Calculated properties

formula, space group, system, method, remark, result
c-BN, -, "C–Be defect pair (C_N–Be_B), q = 0", r2SCAN, such values missed their lab check, "N 1s ΔBE (initial state, defective minus perfect crystal, 3-atom average at 2.0 Å from the defect center) -0.67 eV; N 1s ΔBE (initial state, defective minus perfect crystal, 3-atom average at 3.2 Å from the defect center) 0.39 eV"
diamond-cubic Ge, Fd-3m, "Co on Ge's site, at the measured lattice, charge -1, spin 1, about C3v symmetry, nucleus: Ge with 4 Ge at 2.44 to 2.46 Å, 3.98 Å from the atom with the most spin, mean of 6 alike", PBEsol on HSE06 geometries, a mean over unlike nuclei or directions; sensitive to the k-mesh; the isotropic part lacks core polarization, isotropic hyperfine coupling A_iso of the ⁷³Ge nucleus -7.90 MHz; anisotropic ⁷³Ge hyperfine coupling constant b (A∥ = a + 2b) -0.50 MHz
elementary step CH₃C(CH₂)CH₃* + * → CH₃C(CH)CH₃* + H* on Ni(111), -, -, r²SCAN+rVV10//rev-vdW-DF2, not checked against measurements, ΔE_rxn (species adsorbed separately) 0.01 eV
reaction HCOOH* → COOH* + H* on Rh(111) precovered with 1.3 hfac per nm², -, "1.57 nm² cell, hfac: hexafluoroacetylacetonate", harmonic transition-state theory on rev-vdW-DF2, this method missed its lab check on clean surfaces' barriers; any barrier to entering the layer is left out, "log10(s_r) at 300 °C, with s_r the reactive sticking coefficient without blocking by the layer -0.6"
anatase TiO₂, -, "Y–N defect pair (Y_Ti–N_O), q = +1, S = 1/2, approximate Cs symmetry", PBEsol on HSE06 geometries, -, total nitrogen spin population 0.61 electrons; total oxygen spin population 0.39 electrons; total titanium spin population -0.01 electrons; total yttrium spin population 0.01 electrons
α-cristobalite SiO2(101) with 4.9 single silanols per nm², -, "band of the torsion of OH bonded to Si (mixed with the bend of SiH bonded to two N and O; the lower in wavenumber of 2 such; one mode per cell) at the reacting site after the step Hf-O-H* + SiH(NMe2)3 → Hf-O-SiH(NMe2)2* + HNMe2 (earlier: HfCl4 binds at O-H and loses Cl as HCl, then H2O replaces the grafted group's Cl with OH, releasing HCl (three times)), 1.6 nm² cell", PBEsol, "not checked against measurements; the product may have lower forms; rough, from few k-points", in-plane IR intensity per cell (x + y) 49 km/mol
diffusion of the substitutional Mn–V_Al complex along the [11̄0]-axis Σ3 (111) symmetric tilt grain boundary of IrAl (CsCl type), -, -, PBEsol, not checked against measurements, "migration barrier along [11̄0] 1.28 eV; migration barrier along [112̄] 1.28 eV; lowest-direction migration energy relative to bulk -1.83 eV; migration barrier in the easiest direction minus the bulk's, plus the segregation energy 0.01 eV"
4H-SiC, No. 186, "vacancy–P defect pair (Va_C–P_Si), C k site and Si k site, total magnetization 1 μB at defect charge +2 and 0 μB at +1, relaxed to a metastable local minimum at charge +1", DD-r²SCAN, such values missed their lab check, "E_rel (q = +2, from the q = +1 geometry) 0.46 eV; S (q = +2, from the q = +1 geometry) 8.9; effective vibrational energy ħΩ of the charge +2 state along the +2/+1 configuration coordinate 46 meV; E_rel (q = +1, from the q = +2 geometry) 0.46 eV; S (q = +1, from the q = +2 geometry) 8.5; effective vibrational energy ħΩ of the charge +1 state along the +2/+1 configuration coordinate 47 meV"
corundum (Al₂O₃), -, "F–F defect pair (F_O–F_O), charge -1, spin 1/2, about C1 symmetry, nucleus: O with 4 Al at 1.80 to 2.06 Å, 2.97 Å from the atom with the most spin", HSE06, this charge is never the stable one, ¹⁷O isotropic hyperfine coupling constant -86.0 MHz; uniaxial hyperfine constant b of the oxygen-17 nucleus (A∥ = a + 2b) -8.09 MHz; spin density integrated over the atom's Voronoi cell 0.065 electrons; PAW-sphere s spin population of the atom 0.009 electrons; PAW-sphere p spin population of the atom 0.036 electrons
"clean c-TaN(100) substrate, distorted, after CF adsorption", -, "molecular adsorption, coverage 0.65 nm⁻²", RPBE, "the same calculation in r2SCAN+rVV10 missed its lab check; distant slab atoms move, so it may depend on the cell's size; the thin slab distorts; the surface is metastable, as it has a lower form; at best metastable, as a reacted form is lower in r2SCAN+rVV10", "E_slab+ads − E_slab − E_ads,free -3.40 eV"
Ga₂O₃ with an amorphous structure, -, "Ga atom (bonded to 6 O; to 5 O without the defect; 3.98 Å from the defect) at an O vacancy with one H 2.3 Å away (charge -1; as H on metal; the missing O was bonded to 3 Ga; the metals nearest to the vacant site are Ga at 1.0 Å, Ga at 1.7 Å, Ga at 3.0 Å, Ga at 3.5 Å and Ga at 3.6 Å)", r2SCAN, such values missed their lab check; a learned potential made the glass; metals trap two of the electrons; includes a lasting rearrangement of the glass, ⁷¹Ga quadrupole coupling C_Q (eQV_zz/h) 15.8 MHz; quadrupolar asymmetry parameter η_Q 0.49
crystalline MnCl₂, R-3m, etch reaction MnCl2(s) + HCOOH(g) → MnCl(HCOO)(g) + HCl(g), r²SCAN+rVV10, -, overall reaction energy per removed atom 2.50 eV